Simulation summary

compound & symmetry & case & theory & remark & result \\
\hline
rhombohedral barium titanate & - & Ta incorporated on the Ti sublattice & r2SCAN with HSE06 band edges + a polaron self-interaction correction & this method missed its lab check on levels & 0–0 transition energy for hole capture starting from charge state 0 3.53 eV; Franck–Condon relaxation energy on hole trapping by the 0 charge state 0.59 eV; average phonon energy ⟨ħω⟩ for hole trapping at a defect of charge 0 76 meV; lower-bound Huang-Rhys factor for capture of a hole by the defect with charge 0 7.8; classical barrier ΔE_b for non-radiative hole capture in the 0 charge state 3.64 eV; FWHM at 300 K of the luminescence from hole capture by a centre of charge 0 0.53 eV \\
zinc-blende ZnSe & F-43m & interstitial Pt & HSE & a lower state may be missing; a charge may not be stable; this method missed its lab check on levels & ZPL (e⁻ capture at q = +1) 1.86 eV; structural relaxation energy after a defect of charge +1 captures an electron 0.29 eV; ⟨ħω⟩ (e⁻ capture, initial q = +1) 27 meV; Huang–Rhys factor S (lower bound, electron capture, q = +1) 10.9; classical barrier for electron capture by multiphonon emission at a center of charge +1 2.15 eV; E_em (radiative e⁻ capture, initial charge +1) 1.57 eV \\
Al3InP4 & P-43m & Sn incorporated on the P sublattice, chemically ordered alloy & r2SCAN with HSE06 band edges & this method missed its lab check on levels & ZPL (e⁻ capture at q = 0) 1.25 eV; structural relaxation energy after a defect of charge 0 captures an electron 0.28 eV; ⟨ħω⟩ (e⁻ capture, initial q = 0) 31 meV; Huang–Rhys factor S (lower bound, electron capture, q = 0) 9.0; classical barrier for electron capture by multiphonon emission at a center of charge 0 0.83 eV; PL FWHM (300 K, electron capture, initial charge 0) 0.30 eV \\
Ga3AlP4 & P-43m & Nb on Ga's site, an ordered alloy & HSE & - & ZPL (e⁻ capture at q = +1) 1.59 eV; structural relaxation energy after a defect of charge +1 captures an electron 0.14 eV; ⟨ħω⟩ (e⁻ capture, initial q = +1) 42 meV; Huang–Rhys factor S (lower bound, electron capture, q = +1) 3.5; classical barrier for electron capture by multiphonon emission at a center of charge +1 3.61 eV; E_em (radiative e⁻ capture, initial charge +1) 1.45 eV \\